[mBEEF] Ba₆Mg₆AsP₅H₆ (#157): electron effective mass = 0.51 mₑ
[HSE] indium phosphide (InP) (#136), (100) slab, 17.9 Å thin film: EA = 3.97 eV [experimental value: InP (F-43m): electron affinity = 4.3 eV ((100) face, cleaned and annealed surface, UV photoemission)]
[HSE06+D3(BJ)] Mo3VSe6Te2 (Cm), Al substituting for Mo (next to 6 Se), 1 in 6: total spin moment m_s of the cell = 4.807 μB, largest local spin magnetic moment μ_spin = 1.541 μB
[GGA-PBEsol] ZnCd₃Hg₆S₂Te₈ (#8): formation energy referenced to the R3m phases of Cd₂Hg₃STe₄ and Zn₂Hg₃STe₄ = -11.04 meV per atom